DFT results

Task: estimate the ωB97M(2) with measured sublimation enthalpies and rev-vdW-DF2's formation energy of the solid result for the reaction Ni(iPr-dad)2(g) + 2 SiH3N(CH3)2(g) → NiSi2(s) + 4 CH3C(CH2)NH2(g) + 2 CH3NCH2(g) + 2 C2H4(g) + 2 H2(g) (iPr-dad: 1,4-diisopropyl-1,4-diazabutadiene) (remark: the same calculation in ωB97M-V missed its lab check).
Answer: reaction enthalpy at 298 K 3.20 eV

Task: estimate the CCSD(T) with measured sublimation enthalpies result for the reaction MoOF4(g) + 19/9 CH3CH(CH3)OH(g) → Mo(s) + 2 CH3C(CH3)O(g) + 1/3 CO2(g) + 4/9 H2O(g) + 4 HF(g).
Answer: reaction enthalpy at 298 K 1.09 eV

Task: estimate the ωB97M(2) with measured sublimation enthalpies result for the reaction 1/2 [RuF5]2(g) + 5/4 SiH4(g) → Ru(s) + 5/4 SiF4(g) + 5/2 H2(g) (remark: the same calculation in ωB97M-V missed its lab check).
Answer: reaction enthalpy at 298 K -11.17 eV

Task: estimate the ωB97M-V with measured sublimation enthalpies result for the reaction Ir(cod)Cp(g) + 5/11 (CH3)3CNH2(g) → Ir(s) + 1.795 cod(g) + 5/11 HCN(g) (cod: 1,5-cyclooctadiene) (remark: this method missed its lab check).
Answer: reaction enthalpy at 298 K 0.82 eV

Q: What does CCSD(T) with measured sublimation enthalpies and rev-vdW-DF2's formation energy of the solid give for the reaction Mo(N(CH3)2)4(g) + 2/3 Si3H8(g) → MoSi2(s) + 4 HN(CH3)2(g) + 2/3 H2(g)?
A: The reaction enthalpy at 298 K is -4.26 eV.

Task: estimate the CCSD(T) with measured sublimation enthalpies result for the reaction Rh(MeCp)(chd)(g) + 6 N2H4(g) → Rh(s) + 12 HCN(g) + 27/2 H2(g) (chd: 1,3-cyclohexadiene).
Answer: reaction enthalpy at 298 K 8.17 eV